DFT results

Zn2GeSiP4 [No. 82] | HSE | computed bandgap: 1.89 eV
Tl2Cu(SeO4)2·6H2O Tutton's salt | r²SCAN | elastic stiffness constant C44: 8.5 GPa | elastic stiffness constant C55: 14.7 GPa | elastic stiffness constant C66: 5.7 GPa | elastic stiffness constant C15: -6.9 GPa | elastic stiffness constant C25: 1.3 GPa | elastic stiffness constant C35: -2.5 GPa
VLi3Se4 [No. 215] | HSE | computed minimum direct energy gap: 2.72 eV | computed band gap including spin-orbit coupling: 2.44 eV
AlNi12VTi2 [No. 187] | r²SCAN | reflectance at a wavelength of 450 nm: 64 % | reflectance at a wavelength of 550 nm: 66 % | reflectance at a wavelength of 633 nm: 65 % | reflectance at a wavelength of 650 nm: 66 %